DFT results

harmonic transition-state theory on RPBE//rev-vdW-DF2 predicts that the reaction Ir(Me-amd)(CO)2* → Ir(Me-amd)(CO)* + CO* on Ir(111) precovered with 5.6 CO per nm² (1.61 nm² cell, Me-amd: N,N'-dimethylacetamidinate) (remark: the barrier may be too high, as the path starts above the reactants' lowest state; may be too fast, as any rise to the separated fragments isn't counted) has a base-10 logarithm of the reaction probability per incident gas molecule at 300 °C, if not blocked by the layer of -13.7. DFT (r2SCAN) gives an O atom (bonded to 2 Ga and 1 Zn; 3.92 Å from the defect) at interstitial H (charge -1; as a hydroxyl; nearest metals Ga at 2.4 Å, Ga at 2.4 Å, Ga at 2.7 Å, Zn at 2.8 Å and Ga at 3.1 Å) in a-GaZnO (Ga:Zn = 2:1) (remark: not checked against measurements; a learned potential made the glass; metals trap two of the electrons; includes a lasting rearrangement of the glass; without the cell's charged background, about 0.2 eV higher per unit of positive charge; with the core hole its sign may differ) an initial-state O 1s core-level binding energy shift relative to the O average in the defect-free film of 0.05 eV and an initial-state O 1s core-level binding energy shift relative to the same atom in the defect-free structure of 0.03 eV. LAK on r2SCAN geometries gives an O atom (bonded to 1 Ga and 3 Zn; 2.48 Å from the defect) at interstitial H (charge -1; as H on metal; nearest metals Zn at 1.6 Å, Zn at 1.9 Å, In at 2.0 Å, Zn at 2.2 Å and In at 3.4 Å) in amorphous phase of In-Ga-Zn-O with 5:1:6 cation stoichiometry (remark: such values missed their lab check; a learned potential made the glass; usually not the lowest form at this charge; the sign means little, as η is near 1) a ¹⁷O quadrupole coupling C_Q (eQV_zz/h) of 2.37 MHz. DD-PBE0 on HSE06 geometries predicts that Fe<sub>Y</sub> in cubic yttrium oxide (charge +1, spin 2, on the Y site with 6 O at a mean 2.28 Å, about Ci symmetry, nucleus: Y with 6 O at 2.23 to 2.33 Å, 4.01 Å from the atom with the most spin, mean of 2 alike) has a Voronoi spin population of the atom of 0.002 electrons. DFT (r2SCAN) gives a Ga atom (bonded to 5 O; to 4 O without the defect; 3.93 Å from the defect) at an O vacancy (charge +2; the missing O was bonded to 3 Ga; nearest metals Ga at 1.8 Å, Ga at 1.9 Å, Ga at 2.6 Å, Ga at 3.2 Å and Ga at 3.3 Å) in amorphous Ga-Zn oxide (Ga:Zn = 5:1) (remark: not checked against measurements; a learned potential made the glass; includes a lasting rearrangement of the glass; without the cell's charged background, about 0.2 eV higher per unit of positive charge; with the core hole its sign may differ) an initial-state Ga 1s core-level binding energy shift relative to the Ga average in the defect-free film of 0.29 eV and an initial-state Ga 1s core-level binding energy shift relative to the same atom in the defect-free structure of 0.32 eV. DFT (PBEsol) predicts that a single Bi adatom at a B step (with a triangular microfacet) of Rh(111) has a d<sub>NN</sub>(Rh) at the step foot of 2.76 Å, a Bader atomic charge at the step foot of 0.46 e and a magnitude of the Hirshfeld-partitioned spin moment at the step foot of 0.00 μB. r2SCAN molecular dynamics gives the recoil ejection of AlCl from the surface of initially bare α-Al2O3(0001), then modified (O replaced by 2 Cl: 2.9 per nm²) (kick along the outward normal to the group fragment of 1 Al and 1 Cl as a whole with ligands that it shared with its neighbours, which has 3 Al-O and 1 Cl-Al bonds to the surface and whose Al lies 2.31 Å below the highest atom, 1.37 nm² cell at 0 K, one trajectory after a recoil of 22.56 eV) a force pulling the fragment of 1 Al and 1 Cl back (at 60.58 fs) of 0.57 eV/Å, a force pulling the fragment of 1 Al and 1 Cl back (at 72.69 fs) of 0.41 eV/Å, a force pulling the fragment of 1 Al and 1 Cl back (at 85.25 fs) of 0.34 eV/Å and a force pulling the fragment of 1 Al and 1 Cl back (at 96.45 fs) of 0.24 eV/Å. DD-PBE0 on HSE06 geometries gives Cd on Ge's site in diamond-cubic Ge (Fd-3m) (at the measured lattice, charge -1, spin 1/2, about Cs symmetry, nucleus: Ge with 3 Ge at 2.42 to 2.43 Å and 1 Cd at 2.51 Å, 4.15 Å from the atom with the most spin) (remark: probably depends on the cell's size; sensitive to the k-mesh; rough, as it's sensitive to the k-mesh; the isotropic part lacks core polarization) a ⁷³Ge isotropic HF parameter a of 2.55 MHz and a ⁷³Ge axial hyperfine parameter b (defined by A∥ = a + 2b) of -0.31 MHz. optB88-vdW//rev-vdW-DF2 predicts that the reaction TiCpCl3* → TiCpCl2* + Cl* on Al-terminated Al3Ti(110) precovered with 17.1 Al per nm² (in-plane cell area 1.4 nm²) (remark: the same calculation in rev-vdW-DF2 missed its lab check on clean surfaces' barriers; the path may rise further; only an estimate, as no saddle converged) has an E<sub>TS</sub> − E<sub>IS</sub>, with the adsorbed reactant as initial state of 0.21 eV and an apparent activation energy relative to the gas-phase reactant of -0.70 eV. LC-ωPBE-D3(BJ)/SMD//B3LYP-D4 gives the aqueous cleavage of the Si-C bond of Si(OH)-CH2 at a corner of the cage Si4(CH2)6, whose other corners bear H (a cluster model of SiC) by water (3 further explicit H2O molecules, in water alone, dissociative path) (remark: this method missed its lab check; no saddle was found, so a constrained structure stands in for it) a ΔG of TS2 vs. separated reactants (Si–O formation, 25 °C) of 118.0 kJ mol⁻¹. DD-r2SCAN predicts that the As<sub>N</sub>-N<sub>i</sub> associate in GaN (gallium nitride) (total magnetization (μB): 0 for q = +1, 1 for q = 0, metastable minimum for q = +1) (remark: the pair isn't bound at some charges) has a charge-state transition level (+1/0) referenced to the VBM of 1.62 eV and a donor ionization energy (+1/0) of 2.08 eV. PBEsol on r2SCAN geometries gives vanadium diffusion via vacancies in Ru<sub>2</sub>Al<sub>3</sub> (I4/mmm, No. 139) (substitutional on the Al site, paired with V_Al) (remark: not checked against measurements; activation energies built on it missed their lab check) a barrier to migration parallel to the (001) plane of 1.15 eV, an upper bound on the 3D migration barrier of 3.69 eV and a highest transition-state energy among the impurity hops, referenced to the ground-state impurity–vacancy complex of 1.15 eV. RPBE//r2SCAN+rVV10 gives the reaction O-H* + AlMe2(OiPr) → O-AlMe(OiPr)* + CH4 (first ligand exchange) on hydroxylated monoclinic HfO<sub>2</sub>(-111) with 2.3 terminal OH, 2.3 bridging OH and 2.3 H<sub>2</sub>O per nm² (A = 1.31 nm² per surface cell) (remark: not checked against measurements; other bonds change too) a pre-reaction adsorption energy, negative when bound of -0.45 eV. DFT (r2SCAN) predicts that the Zr<sub>Al</sub>-H<sub>i</sub> associate in AlN (aluminum nitride) (charge 0, Cs symmetry, atom: the defect's H, with 2 Al, 1 Zr and 1 N as neighbours) has a single-atom spring constant k<sub>max</sub> along the stiffest direction with all other atoms clamped of 12.6 eV/Å², an on-site force constant along the intermediate principal axis (all other atoms fixed) of 7.69 eV/Å², a self-force constant along the softest principal axis with the rest of the lattice frozen of 5.83 eV/Å² and a H − D isotopic difference in harmonic zero-point vibrational energy (ZPVE) of 82 meV. DFT (r2SCAN) predicts that Mg<sub>Zr</sub> in m-zirconia (spin-polarized, total moment 1 μB at charge state +1 and 0 μB at charge state 0) (remark: the same atoms are lower as another defect; the host itself traps this carrier about as well; this method missed its lab check) has a charge-state transition level (+1/0) referenced to the VBM of 0.26 eV and a donor ionization energy (+1/0) of 3.90 eV. LAK with a full core hole on r2SCAN geometries gives an O atom (neighbours Ga at 1.86 Å (which has 4 O), In at 2.05 Å (4 O), In at 2.37 Å (6 O); 2.42 Å from the defect) at an O vacancy (charge 0; the missing O was bonded to 2 In and 1 Ga; nearest metals In at 1.6 Å, Ga at 1.6 Å, In at 2.3 Å, In at 3.2 Å and Ga at 3.5 Å) in a-InGaO (In:Ga = 3:1) (1 eV broadening applied, energy calibrant: measured ZnO peak) (remark: not checked against measurements; a learned potential made the glass) a cross section at the 1st of 4 maxima in the O K-edge NEXAFS spectrum of 0.52 Mb, an O K-edge absorption cross section at the 2nd of 4 peaks of 0.88 Mb, an O K-edge XANES intensity at the top of peak 3 of 4 (as a cross section) of 0.75 Mb and a σ<sub>abs</sub> at the 4th of 4 O K-edge maxima of 0.61 Mb. ωB97M-V//r2SCAN+rVV10 predicts that the reaction Zn(CH3)* + F* → Zn vacancy + ZnF(CH3)(g) at a top Zn atom (originally bonded to 5 F) on (101) ZnF<sub>2</sub> (surface area of 1.32 nm² per cell) (remark: not checked against measurements) has an E<sub>des</sub>(etch product) of 2.16 eV. HSE06//r2SCAN+rVV10 predicts that diamond(111), with one H on each top C atom, after adsorbing 2.3 H per nm² (surface area of 0.88 nm² per cell) (remark: a rebuilt layer, which a real surface needn't reach; r2SCAN+rVV10 missed its lab check on level shifts) has a highest occupied energy level in the top half of the slab with respect to vacuum of -4.19 eV and a conduction band minimum of the slab's upper half relative to vacuum of -0.72 eV. r2SCAN with HSE06 band edges predicts that W<sub>i</sub> in ordered Hf<sub>0.5</sub>Zr<sub>0.5</sub>O<sub>2</sub> (P-1, No. 2) (chemically ordered alloy, growth conditions giving the lowest formation energy, Δμ(W) = 0 eV with respect to elemental W) (remark: a lower state may be missing; not checked against measurements) has a defect formation energy ΔH<sub>D</sub>,q (q = -1, E<sub>F</sub> = E<sub>V</sub>) of 11.82 eV and a defect formation energy ΔH<sub>D</sub>,q (q = -2, E<sub>F</sub> = E<sub>V</sub>) of 16.50 eV. rev-vdW-DF2 predicts that H2 adsorbed on Si-terminated Mo3Si(110) precovered with 14.8 O per nm² (1.35 nm² cell) (remark: this method missed its lab check on clean surfaces; the surface itself rearranges; the layer rearranges into a lower form than its reference; it binds differently on the clean surface) has an E<sub>ads</sub> − E<sub>ads</sub>(clean surface), positive if weaker of 0.31 eV. RPBE predicts that Cd_Al at the Σ7 (321)[-111] STGB in fcc Al (0 K tensile test normal to the grain boundary with no lateral cell relaxation, one Cd atom for every 0.30 nm² of boundary, 52-site bicrystal model measuring 4.9 Å in its narrowest direction with a boundary every 14 Å) (remark: not checked against measurements; the boundary with Cd rearranged before its highest stress) has a relative change in ideal tensile strength σ<sub>max</sub> from the clean-boundary value of -24.9 %. hybrid DFT (HSE06) predicts that hydrogen interstitial close to the amorphous La<sub>2</sub>O<sub>3</sub>/amorphous HfO<sub>2</sub> interface (site in a-La<sub>2</sub>O<sub>3</sub> at 0.7 Å from interface no. 1, bound to 1 O in the +1 state and to 1 Hf plus 2 La in the -1 state) (remark: one site in one model; its depth differs with its charge) has a M<sub>tot</sub> (spin) for charge state +1 of 0.00 μB, a closest-neighbor bond length of the H atom, to O, charge state +1 of 0.995 Å and an IAO-based partial atomic charge on H at total charge +1 of 0.35 e. LAK on r2SCAN geometries gives an O atom (bonded to 2 In, 1 Ga and 1 Zn; 3.54 Å from the defect) at interstitial H (charge -1; as H on metal; nearest metals Ga at 1.6 Å, Ga at 2.7 Å, Zn at 2.7 Å, Zn at 3.0 Å and Zn at 3.3 Å) in amorphous phase of In-Ga-Zn-O with 1:2:1 cation stoichiometry (remark: such values missed their lab check; a learned potential made the glass; usually not the lowest form at this charge) a ¹⁷O quadrupole coupling C_Q (eQV_zz/h) of 4.15 MHz. DFT (r2SCAN) predicts that an O atom (bonded to 2 In and 2 Ga; 3.35 Å from the defect) at an O vacancy with one H 2.2 Å away (charge -1; as H on metal; the missing O was bonded to 2 In and 1 Ga; the metals nearest to the vacant site are In at 1.4 Å, In at 1.9 Å, Ga at 2.9 Å, Zn at 3.0 Å and Ga at 3.1 Å) in amorphous InGaZnO4 of low density (5.53 g/cm³) (remark: such values missed their lab check; a learned potential made the glass; it may ionize in a larger cell; metals trap two of the electrons, and in HSE06 such forms are almost never as stable as charge +1) has a ¹⁷O quadrupole coupling C_Q (eQV_zz/h) of -2.96 MHz and a η<sub>Q</sub> of 0.66.